Computed values

When the Va_Ca-Va_Ca associate in fluorite CaF2 is calculated with r2SCAN (remark: v_Ca–v_Ca(-4) may not be converged), the binding energy E_b ((Va_Ca-Va_Ca)^{4-} from Va_Ca^{2-} + Va_Ca^{2-}, energy released on pairing) is -2.19 eV.